H1 Li2 Mn1 O8 P2 (space group #4) was studied in r2SCAN+U, where its energy above the ground-state hull equals 6 meV atom⁻¹ and its density ρ equals 3.04 g/cc.
Br2 I4 Np1 Rb2 (space group #12) was studied in r2SCAN+U, where its energy above the ground-state hull equals 18 meV atom⁻¹ and its density ρ equals 4.57 g/cc.